Simulation summary

zirconium trialuminide(101) slab (space group I4/mmm, #139), D023 structure, 15.6 Å slab, with a stepped cut in a cell of 8.00 × 9.06 Å at 77°, on one of the slab's two faces, for the Al atom 1.06 Å below the outermost atom by r2SCAN → q_Bader -0.35 e, d_min(Al-Al) 2.594 angstrom